First-principles data

| compound | space group | case | theory | DOS within ~0.4 eV of E_F [states/eV per atom] |
|---|---|---|---|---|
| Nb4Mo5 | P-3m1 | neutral Mo vacancy (next to 1 Mo and 7 Nb), 36-atom cell | AM05 | 0.654 |